LAK on r2SCAN geometries predicts that an O atom (neighbours In at 2.07 Å (which has 4 O), Zn at 2.21 Å (5 O), In at 2.27 Å (5 O), In at 2.30 Å (4 O); 2.76 Å from the defect) at an O vacancy (charge +1; the missing O was bonded to 1 In, 1 Ga and 1 Zn; nearest metals In at 2.3 Å, Zn at 2.3 Å, Ga at 2.6 Å, Zn at 3.2 Å and Zn at 3.4 Å) in amorphous InGaZnO$_{4}$ with a low mass density of 5.53 g cm⁻³ (remark: not checked against measurements; a learned potential made the glass; it may ionize in a larger cell) has a one-third of the trace of the ¹⁷O hyperfine tensor of -98.0 MHz, a ¹⁷O hyperfine tensor eigenvalue closest to zero of -85.0 MHz, a ¹⁷O HFC tensor principal value of intermediate magnitude of -86.0 MHz and a largest-magnitude principal value of the ¹⁷O hyperfine tensor of -123 MHz. LAK on r2SCAN geometries predicts that an O atom (neighbours Ga at 1.85 Å (which has 4 O), Ga at 1.93 Å (5 O), Ga at 1.99 Å (5 O); 1.76 Å from the defect) at an O vacancy (charge +1; the missing O was bonded to 3 Ga; nearest metals Ga at 1.5 Å, Ga at 2.4 Å, Ga at 2.7 Å, Ga at 2.8 Å and Ga at 3.1 Å) in amorphous In-Ga oxide (In:Ga = 1:5) (remark: not checked against measurements; a learned potential made the glass; it may ionize in a larger cell; this form is never the stable one in HSE06) has a one-third of the trace of the ¹⁷O hyperfine tensor of -66.2 MHz, a ¹⁷O hyperfine tensor eigenvalue closest to zero of -59.5 MHz, a ¹⁷O HFC tensor principal value of intermediate magnitude of -59.6 MHz and a largest-magnitude principal value of the ¹⁷O hyperfine tensor of -79.7 MHz. LAK on r2SCAN geometries predicts that an O atom (neighbours In at 2.04 Å (which has 4 O), In at 2.15 Å (6 O), In at 2.20 Å (5 O), In at 2.24 Å (6 O); 2.71 Å from the defect) at an O vacancy (charge +1; the missing O was bonded to 3 In and 1 Ga; nearest metals In at 1.9 Å, Ga at 2.2 Å, In at 2.7 Å, In at 3.4 Å and In at 3.6 Å) in amorphous In-Ga-Zn oxide (In:Ga:Zn = 2:1:1) (remark: not checked against measurements; a learned potential made the glass; this form is never the stable one in HSE06) has a one-third of the trace of the ¹⁷O hyperfine tensor of -60.3 MHz, a ¹⁷O hyperfine tensor eigenvalue closest to zero of -50.7 MHz, a ¹⁷O HFC tensor principal value of intermediate magnitude of -51.0 MHz and a largest-magnitude principal value of the ¹⁷O hyperfine tensor of -79.1 MHz. LAK on r2SCAN geometries predicts that an O atom (neighbours Ga at 1.83 Å (which has 3 O), In at 2.22 Å (5 O), In at 2.26 Å (6 O); 3.17 Å from the defect) at an O vacancy (charge +1; the missing O was bonded to 2 Ga and 1 Zn; nearest metals Ga at 1.8 Å, Ga at 1.8 Å, Zn at 2.7 Å, Ga at 3.5 Å and Zn at 3.5 Å) in In-Ga-Zn oxide (amorphous, 2:3:1 metal atomic ratio) (remark: not checked against measurements; a learned potential made the glass; this form is never the stable one in HSE06) has a one-third of the trace of the ¹⁷O hyperfine tensor of -35.8 MHz, a ¹⁷O hyperfine tensor eigenvalue closest to zero of -12.5 MHz, a ¹⁷O HFC tensor principal value of intermediate magnitude of -12.9 MHz and a largest-magnitude principal value of the ¹⁷O hyperfine tensor of -82.0 MHz. LAK on r2SCAN geometries predicts that an O atom (neighbours Ga at 1.77 Å (which has 4 O), Ga at 1.78 Å (3 O); 3.28 Å from the defect) at an O vacancy (charge +1; the missing O was bonded to 4 Ga; nearest metals Ga at 1.7 Å, Ga at 2.1 Å, Ga at 2.2 Å, Ga at 2.3 Å and Ga at 3.3 Å) in amorphous Ga$_{2}$O$_{3}$ (a-Ga$_{2}$O$_{3}$) (remark: not checked against measurements; a learned potential made the glass; this form is never the stable one in HSE06) has a one-third of the trace of the ¹⁷O hyperfine tensor of -29.0 MHz, a ¹⁷O hyperfine tensor eigenvalue closest to zero of -18.8 MHz, a ¹⁷O HFC tensor principal value of intermediate magnitude of -19.6 MHz and a largest-magnitude principal value of the ¹⁷O hyperfine tensor of -48.4 MHz. HSE06 on r2SCAN geometries predicts that an O atom (neighbours Ga at 1.89 Å (which has 5 O), Ga at 1.98 Å (5 O), In at 2.16 Å (5 O); 2.41 Å from the defect) at interstitial H (charge 0; as H on metal; nearest metals Ga at 1.7 Å, Ga at 2.7 Å, In at 2.9 Å, Ga at 3.0 Å and Ga at 3.1 Å) in amorphous In-Ga-Zn oxide (In:Ga:Zn = 1:2:1) (remark: a learned potential made the glass; this form is never the stable one in HSE06) has a one-third of the trace of the ¹⁷O hyperfine tensor of -18.8 MHz, a ¹⁷O hyperfine tensor eigenvalue closest to zero of -6.2 MHz, a ¹⁷O HFC tensor principal value of intermediate magnitude of -6.4 MHz and a largest-magnitude principal value of the ¹⁷O hyperfine tensor of -43.7 MHz. LAK on r2SCAN geometries gives an O atom (neighbours Ga at 1.83 Å (which has 4 O), Zn at 1.93 Å (3 O), In at 2.07 Å (5 O); 3.49 Å from the defect) at an O vacancy holding one H (charge 0; as H on metal; the missing O was bonded to 1 In, 1 Ga and 2 Zn; nearest metals Zn at 1.7 Å, Zn at 1.9 Å, Ga at 2.2 Å, In at 2.3 Å and Zn at 2.8 Å) in In-Ga-Zn oxide (amorphous, 1:3:6 metal atomic ratio) (remark: not checked against measurements; a learned potential made the glass; it may ionize in a larger cell; this form is never the stable one in HSE06) a one-third of the trace of the ¹⁷O hyperfine tensor of -27.6 MHz, a ¹⁷O hyperfine tensor eigenvalue closest to zero of -21.2 MHz, a ¹⁷O HFC tensor principal value of intermediate magnitude of -21.4 MHz and a largest-magnitude principal value of the ¹⁷O hyperfine tensor of -40.1 MHz. LAK on r2SCAN geometries predicts that an O atom (neighbours Zn at 1.93 Å (which has 4 O), Zn at 1.94 Å (4 O), Zn at 1.97 Å (4 O), Zn at 1.98 Å (5 O); 2.41 Å from the defect) at interstitial H (charge 0; as H on metal; nearest metals Zn at 1.8 Å, Zn at 1.8 Å, In at 3.6 Å, In at 3.6 Å and Zn at 3.6 Å) in amorphous oxide of In and Zn in the atomic ratio 1:1 (remark: a learned potential made the glass; this form is never the stable one in HSE06) has a one-third of the trace of the ¹⁷O hyperfine tensor of -53.0 MHz, a ¹⁷O hyperfine tensor eigenvalue closest to zero of -28.0 MHz, a ¹⁷O HFC tensor principal value of intermediate magnitude of -29.0 MHz and a largest-magnitude principal value of the ¹⁷O hyperfine tensor of -102 MHz. LAK on r2SCAN geometries gives an O atom (neighbours Ga at 1.81 Å (which has 4 O), Ga at 1.86 Å (3 O), In at 2.25 Å (6 O); 2.69 Å from the defect) at an O vacancy (charge +1; the missing O was bonded to 1 In, 1 Ga and 2 Zn; nearest metals Ga at 1.7 Å, Zn at 2.2 Å, In at 2.4 Å, Zn at 2.9 Å and Ga at 3.2 Å) in In-Ga-Zn oxide (amorphous, 1:1:2 metal atomic ratio) (remark: not checked against measurements; a learned potential made the glass; this form is never the stable one in HSE06) a one-third of the trace of the ¹⁷O hyperfine tensor of -48.3 MHz, a ¹⁷O hyperfine tensor eigenvalue closest to zero of -36.1 MHz, a ¹⁷O HFC tensor principal value of intermediate magnitude of -36.3 MHz and a largest-magnitude principal value of the ¹⁷O hyperfine tensor of -72.4 MHz. HSE06 on r2SCAN geometries gives an O atom (neighbours Zn at 1.90 Å (which has 4 O), Zn at 1.90 Å (5 O), Zn at 1.98 Å (4 O), Ga at 2.26 Å (5 O); 3.98 Å from the defect) with the most spin in its sphere at interstitial H (charge 0; as H on metal; nearest metals Zn at 1.6 Å, In at 2.2 Å, Ga at 2.5 Å, Ga at 3.1 Å and Ga at 3.2 Å) in In-Ga-Zn oxide (amorphous, 1:3:2 metal atomic ratio) (remark: a learned potential made the glass; the structure isn't a minimum in HSE06; this form is never the stable one in HSE06) a one-third of the trace of the ¹⁷O hyperfine tensor of -14.4 MHz, a ¹⁷O hyperfine tensor eigenvalue closest to zero of 24.5 MHz, a ¹⁷O HFC tensor principal value of intermediate magnitude of 24.8 MHz and a largest-magnitude principal value of the ¹⁷O hyperfine tensor of -92.6 MHz. r²SCAN predicts that an O atom (neighbours Ga at 1.81 Å (which has 4 O), Ga at 1.90 Å (4 O), Ga at 2.14 Å (5 O); 2.38 Å from the defect) at an O vacancy (charge +1; the missing O was bonded to 2 Ga and 1 Zn; nearest metals Zn at 1.6 Å, Ga at 1.7 Å, Ga at 3.1 Å, Ga at 3.3 Å and Ga at 3.3 Å) in amorphous Ga-Zn oxide (Ga:Zn = 2:1) (remark: not checked against measurements; a learned potential made the glass; this form is never the stable one in HSE06) has a one-third of the trace of the ¹⁷O hyperfine tensor of -48.8 MHz, a ¹⁷O hyperfine tensor eigenvalue closest to zero of -35.6 MHz, a ¹⁷O HFC tensor principal value of intermediate magnitude of -35.7 MHz and a largest-magnitude principal value of the ¹⁷O hyperfine tensor of -75.0 MHz. HSE06 on r2SCAN geometries gives an O atom (neighbours Ga at 1.80 Å (which has 5 O), Ga at 1.86 Å (4 O), In at 2.07 Å (4 O); 3.74 Å from the defect) at an O vacancy holding one H (charge 0; as H on metal; the missing O was bonded to 3 In; nearest metals In at 1.9 Å, In at 2.1 Å, Ga at 3.2 Å, In at 3.3 Å and In at 3.5 Å) in amorphous oxide of In and Ga in the atomic ratio 1:1 (remark: not checked against measurements; a learned potential made the glass; it may ionize in a larger cell; this form is never the stable one in HSE06) a one-third of the trace of the ¹⁷O hyperfine tensor of -60.5 MHz, a ¹⁷O hyperfine tensor eigenvalue closest to zero of -49.2 MHz, a ¹⁷O HFC tensor principal value of intermediate magnitude of -49.5 MHz and a largest-magnitude principal value of the ¹⁷O hyperfine tensor of -83.0 MHz. HSE06 on r2SCAN geometries gives an O atom (neighbours In at 2.11 Å (which has 4 O), In at 2.19 Å (6 O), In at 2.22 Å (6 O), In at 2.35 Å (6 O); 2.61 Å from the defect) at an O vacancy (charge +1; the missing O was bonded to 2 In and 1 Ga; nearest metals Ga at 1.7 Å, In at 2.2 Å, In at 2.4 Å, Ga at 3.2 Å and Zn at 3.4 Å) in In-Ga-Zn oxide (amorphous, 3:1:2 metal atomic ratio) (remark: not checked against measurements; a learned potential made the glass; it may ionize in a larger cell; this form is never the stable one in HSE06) a one-third of the trace of the ¹⁷O hyperfine tensor of -84.0 MHz, a ¹⁷O hyperfine tensor eigenvalue closest to zero of -66.0 MHz, a ¹⁷O HFC tensor principal value of intermediate magnitude of -67.0 MHz and a largest-magnitude principal value of the ¹⁷O hyperfine tensor of -118 MHz. LAK on r2SCAN geometries predicts that an O atom (neighbours Zn at 1.90 Å (which has 3 O), Zn at 1.97 Å (4 O), Ga at 2.07 Å (4 O), Zn at 2.11 Å (4 O); 2.58 Å from the defect) at an O vacancy (charge +1; the missing O was bonded to 1 Ga and 3 Zn; nearest metals Ga at 2.0 Å, Zn at 2.1 Å, Zn at 2.3 Å, Zn at 2.4 Å and Zn at 3.5 Å) in amorphous oxide of Ga and Zn in the atomic ratio 1:2 (remark: not checked against measurements; a learned potential made the glass; this form is never the stable one in HSE06) has a one-third of the trace of the ¹⁷O hyperfine tensor of -95.0 MHz, a ¹⁷O hyperfine tensor eigenvalue closest to zero of -86.0 MHz, a ¹⁷O HFC tensor principal value of intermediate magnitude of -86.0 MHz and a largest-magnitude principal value of the ¹⁷O hyperfine tensor of -112 MHz. LAK on r2SCAN geometries gives an O atom (neighbours Zn at 2.06 Å (which has 5 O), In at 2.12 Å (4 O), In at 2.19 Å (5 O), In at 2.26 Å (6 O); 2.67 Å from the defect) at an O vacancy (charge +1; the missing O was bonded to 3 In; nearest metals In at 2.1 Å, In at 2.2 Å, In at 2.3 Å, Ga at 3.0 Å and Ga at 3.4 Å) in amorphous In-Ga-Zn oxide (In:Ga:Zn = 3:2:1) (remark: not checked against measurements; a learned potential made the glass; it may ionize in a larger cell; this form is never the stable one in HSE06) a one-third of the trace of the ¹⁷O hyperfine tensor of -52.7 MHz, a ¹⁷O hyperfine tensor eigenvalue closest to zero of -41.2 MHz, a ¹⁷O HFC tensor principal value of intermediate magnitude of -41.7 MHz and a largest-magnitude principal value of the ¹⁷O hyperfine tensor of -75.2 MHz. HSE06 on r2SCAN geometries gives an O atom (neighbours Zn at 1.95 Å (which has 4 O), In at 2.14 Å (5 O), In at 2.17 Å (5 O), In at 2.33 Å (6 O); 2.84 Å from the defect) at an O vacancy (charge +1; the missing O was bonded to 3 In and 1 Zn; nearest metals In at 2.1 Å, In at 2.3 Å, Zn at 2.6 Å, In at 2.7 Å and Zn at 2.9 Å) in In-Ga-Zn oxide (amorphous, 3:1:1 metal atomic ratio) (remark: not checked against measurements; a learned potential made the glass; it may ionize in a larger cell; this form is never the stable one in HSE06) a one-third of the trace of the ¹⁷O hyperfine tensor of -126 MHz, a ¹⁷O hyperfine tensor eigenvalue closest to zero of -117 MHz, a ¹⁷O HFC tensor principal value of intermediate magnitude of -118 MHz and a largest-magnitude principal value of the ¹⁷O hyperfine tensor of -144 MHz. r²SCAN gives an O atom (neighbours Zn at 1.99 Å (which has 4 O), Zn at 2.06 Å (5 O), In at 2.10 Å (5 O), In at 2.19 Å (4 O); 3.26 Å from the defect) at an O vacancy (charge +1; the missing O was bonded to 2 In and 2 Zn; nearest metals In at 2.0 Å, Zn at 2.1 Å, In at 2.5 Å, Zn at 2.6 Å and Zn at 3.4 Å) in amorphous oxide of In and Zn in the atomic ratio 1:5 (remark: not checked against measurements; a learned potential made the glass; it may ionize in a larger cell; this form is never the stable one in HSE06) a one-third of the trace of the ¹⁷O hyperfine tensor of -85.0 MHz, a ¹⁷O hyperfine tensor eigenvalue closest to zero of -75.0 MHz, a ¹⁷O HFC tensor principal value of intermediate magnitude of -75.0 MHz and a largest-magnitude principal value of the ¹⁷O hyperfine tensor of -104 MHz. r²SCAN gives an O atom (neighbours Ga at 1.83 Å (which has 4 O), In at 2.10 Å (3 O), In at 2.32 Å (5 O); 3.21 Å from the defect) at an O vacancy (charge +1; the missing O was bonded to 2 In and 1 Ga; nearest metals In at 1.5 Å, Ga at 2.6 Å, In at 2.7 Å, Zn at 3.2 Å and In at 4.7 Å) in In-Ga-Zn oxide (amorphous, 4:1:1 metal atomic ratio) (remark: not checked against measurements; a learned potential made the glass; this form is never the stable one in HSE06) a one-third of the trace of the ¹⁷O hyperfine tensor of -40.3 MHz, a ¹⁷O hyperfine tensor eigenvalue closest to zero of -29.2 MHz, a ¹⁷O HFC tensor principal value of intermediate magnitude of -29.4 MHz and a largest-magnitude principal value of the ¹⁷O hyperfine tensor of -62.4 MHz. HSE06 on r2SCAN geometries gives an O atom (neighbours Ga at 1.89 Å (which has 4 O), Zn at 1.97 Å (3 O), In at 2.24 Å (6 O), In at 2.50 Å (6 O); 3.17 Å from the defect) at an O vacancy (charge +1; the missing O was bonded to 2 In, 1 Ga and 1 Zn; nearest metals Zn at 1.9 Å, In at 2.2 Å, Ga at 2.4 Å, In at 2.6 Å and Zn at 3.1 Å) in In-Ga-Zn oxide (amorphous, 2:1:2 metal atomic ratio) (remark: not checked against measurements; a learned potential made the glass; it may ionize in a larger cell; this form is never the stable one in HSE06) a one-third of the trace of the ¹⁷O hyperfine tensor of -66.8 MHz, a ¹⁷O hyperfine tensor eigenvalue closest to zero of -61.6 MHz, a ¹⁷O HFC tensor principal value of intermediate magnitude of -61.9 MHz and a largest-magnitude principal value of the ¹⁷O hyperfine tensor of -77.0 MHz. HSE06 on r2SCAN geometries predicts that an O atom (neighbours Ga at 1.86 Å (which has 3 O), Zn at 1.90 Å (4 O), Zn at 1.94 Å (5 O); 2.87 Å from the defect) at an O vacancy (charge +1; the missing O was bonded to 2 Ga and 1 Zn; nearest metals Ga at 1.6 Å, Zn at 2.6 Å, Ga at 2.7 Å, Ga at 3.1 Å and Zn at 3.2 Å) in amorphous oxide of Ga and Zn in the atomic ratio 1:1 (remark: not checked against measurements; a learned potential made the glass; this form is never the stable one in HSE06) has a one-third of the trace of the ¹⁷O hyperfine tensor of -66.4 MHz, a ¹⁷O hyperfine tensor eigenvalue closest to zero of -54.6 MHz, a ¹⁷O HFC tensor principal value of intermediate magnitude of -55.1 MHz and a largest-magnitude principal value of the ¹⁷O hyperfine tensor of -89.4 MHz. LAK on r2SCAN geometries gives an O atom (neighbours Ga at 1.92 Å (which has 4 O), Zn at 1.98 Å (3 O), In at 2.13 Å (5 O); 2.26 Å from the defect) at an O vacancy holding one H (charge 0; as H on metal; the missing O was bonded to 2 Ga and 2 Zn; nearest metals Zn at 1.4 Å, Ga at 1.9 Å, Ga at 2.3 Å, Zn at 2.6 Å and Zn at 3.0 Å) in In-Ga-Zn oxide (amorphous, 1:1:4 metal atomic ratio) (remark: not checked against measurements; a learned potential made the glass; this form is never the stable one in HSE06) a one-third of the trace of the ¹⁷O hyperfine tensor of -19.0 MHz, a ¹⁷O hyperfine tensor eigenvalue closest to zero of -7.0 MHz, a ¹⁷O HFC tensor principal value of intermediate magnitude of -7.9 MHz and a largest-magnitude principal value of the ¹⁷O hyperfine tensor of -42.3 MHz.